Simulation summary

CdTeO2F2 (110) surface in Cmcm, no. 63 / r²SCAN / ionization energy 7.4 eV
CoNi5Si3 in Amm2, no. 38, double counting: fixed, bands: r2scan, kelvin: 600 / r2SCAN+DMFT at 600 K with a fixed double counting, paramagnetic / DMFT gap in the paramagnetic phase 0.0 eV / coefficient of the T-linear electronic heat capacity per formula unit in DMFT 7.5 mJ/(mol K²) / maximum persistent local magnetic moment along one axis in the paramagnetic state (DMFT) 0.16 Bohr magnetons / largest DMFT instantaneous on-site magnetic moment (z component) 1.34 Bohr magnetons
Ca3(O3)(SeO3)3 in P1 / r²SCAN / ΔHf -1.6 eV per atom; vs experimental value: CaSeO4 (phase not stated): formation enthalpy = -1112.1 kJ/mol, or -1.9211 eV/atom (powder, 298 K, solution calorimetry)
Y3FeC in Cmcm, no. 63 / GGA-PBEsol / shear modulus μ 26 GPa / Young's modulus (Y) 70 GPa
InNb2O6 in C2/m, no. 12 / r²SCAN / magnetization M 0.0 μB/atom
SiF4 in I-43m / r²SCAN / bulk elastic modulus 8 GPa
NiSi2Sb in P4/nmm, no. 129 / r2SCAN+rVV10 / magnetization M 0.0 μB/atom
Ba2Al2Te5 in C2/c / r²SCAN / magnetization M 0.0 μB/atom
SrVO3 in R-3m / r²SCAN / bulk elastic modulus 162 GPa
Hf2Fe3Co in P6_3/mmc, no. 194 / revTPSS / ρ 11.89 g/cm^3 / total DOS at the Fermi energy 0.91 per eV per atom
Na15Sn4IO18F2 in P2, start: HSE06 / GW (G0W0@HSE06) / theoretical band gap Eg 3.5 eV
MgNb2N4 in P3, no. 143 / r²SCAN (remark: the magnetic order is undecided) / magnetization M 0.0 μB/atom
Be26Si3P16 in C222, no. 21 / r²SCAN / energy relative to competing phases 60 meV/atom
LiMg2Fe3O4(BO3)2 in Pbam / r2SCAN+U / magnetization M 0.0 μB/atom
Fr2Te (331) surface in Fm-3m, no. 225 / r2SCAN+rVV10 / E_surf 0.2 J/m^2
Rh3RuO8 in Immm / r²SCAN / bulk elastic modulus 268 GPa
Zr2MoN3 in Cmcm / r²SCAN / ΔHf -1.4 eV per atom
Cs3RbPb2Sn2 in C2, no. 5, start: r²SCAN / GW (G0W0@r2SCAN) / theoretical band gap Eg 1.5 eV
tetragonal spinel CoV2O4, start: HSE06 / G0W0@HSE06 / HSE06+G0W0 band gap 2.93 eV / smallest direct QP gap between same-spin bands from one-shot GW on HSE06 2.95 eV / spin splitting of the conduction band edge (HSE06+G0W0) 0.10 eV / splitting between majority- and minority-spin valence band edges in HSE06-based G0W0 1.91 eV
CsCu2F6 in I4_1/amd, no. 141 / r2SCAN+rVV10 / bulk elastic modulus 72 GPa
Sr7CoRh2 in Cmc2_1, no. 36 / r²SCAN / magnetization M 0.0 μB/atom
CoGaVO4 in Imma, no. 74 / r2SCAN+U / magnetization M 0.1 μB/atom
RuNb2O6 in Pbcn, no. 60 / r²SCAN / energy relative to competing phases 97 meV/atom / atomization energy per atom 6.37 eV per atom
Mo2TeS7 in P1, no. 1 / HSE / theoretical band gap Eg 1.7 eV
AgTiF6 in P4/m, no. 83 / r2SCAN+rVV10 / ρ 3.59 g/cm^3 / energy relative to competing phases 31 meV/atom / atomization energy per atom 4.42 eV per atom
MgZnS2 (101) surface in I-42d, no. 122 / r2SCAN+rVV10 / E_surf 0.9 J/m^2
KAl2IrO6 in P312, no. 149 / r2SCAN+rVV10 / ΔHf -2.2 eV per atom
V3(BO3)2 in Pnnm, double counting: following, bands: pbesol, kelvin: 600 / PBEsol+DMFT at 600 K / share of a single magnetic ion species in the poorer gap edge's states by dynamical mean field theory (DMFT) 55 %
AlPO4 (010) surface in Pnma, no. 62 / r²SCAN / E_surf 0.4 J/m^2
NiAu4S3 in Pm, no. 6 / r2SCAN+rVV10 / cell volume per atom 18 Å³/atom
ZrIn in P4/mmm, no. 123 / r²SCAN / ΔHf -0.4 eV per atom
Zr2NbMoN4 in Pmn2_1, no. 31 / r²SCAN / cell volume per atom 11 Å³/atom